formula; theory; remark; BDE at 0 K [eV]
gas-phase TaBr4 fragmenting into TaBr3 and atomic bromine; CCSD(T)//ωB97X-D3(BJ); "not checked against measurements; a ground state's spin is unsure"; 3.77